First-principles data

PtVS2 [P63/mmc] / r²SCAN / unscreened plasma energy of free electrons: 3.72 eV / least unscreened plasma energy over polarisations: 1.51 eV / lowest plasmon: 23.31 eV / sunlight absorbed by an opaque piece: 53 % / daylight through a 10 nm film: 34 % / width of hyperbolic range: 0.00 eV
SrCaZnSi3 [Fmmm] / r²SCAN / plasma frequency: 3.35 eV / rms Fermi velocity: 4.98 ×10⁵ m/s / resistivity times mean free path: 23.6 ×10⁻¹⁶ Ω m² / lowest plasma frequency: 2.19 eV / highest plasma frequency: 4.07 eV / resistivity times mean free path along best axis: 17.0 ×10⁻¹⁶ Ω m²
Sm(HSeO3)(SeO3)·2H2O [P212121] / r²SCAN+rVV10 shifted to the HSE06 gap (remark: 4f levels left out) / onset of direct absorption at 1 per μm: 6.08 eV / calculated onset above band gap: 0.08 eV / onset of direct absorption at 10 per μm: 6.33 eV / direct absorption at 589 nm: 0.00 per μm / efficiency of an ideal solar cell 0.5 μm thick by direct absorption: 0.0 %
Pu5Os3 [I4/mcm] / r²SCAN / nearest neighbours (Pu–Os): 2.80 Å
Mg17Ga12 [I-43m] / r²SCAN / electrons per atom (filled shells, Ga 4s): 1.4 / band centre from the Fermi level (filled shells, Ga 4s): -6.36 eV / electrons per atom (filled shells, Ga 4p): 3.0 / band centre from the Fermi level (filled shells, Ga 4p): -3.33 eV
KPaP2 [R-3m] / r²SCAN+rVV10 shifted to the HSE06 gap / refractive index at 589 nm (across c): 4.39 / refractive index at 589 nm (along c): 2.98
Ba2AuAl7 [P-4m2] / r²SCAN / mean Bader basin volume (Ba): 26.4 Å³ / mean Bader basin volume (Au): 32.2 Å³ / mean Bader basin volume (Al): 21.2 Å³
Ba2HfIrO6 [R-3m], 193Ir Mössbauer spectrum / r²SCAN / mean isomer shift against Ir metal: -0.93 mm/s